NaNd(SO4)2 [P-1] / DFT (r2SCAN) / energy spacing of the two uppermost valence bands 0.13 eV
TiCoIn [P-62m] / DFT (r2SCAN) / Co–In nearest-neighbor distance 2.56 angstrom / Ti–Co nearest-neighbor distance 2.73 angstrom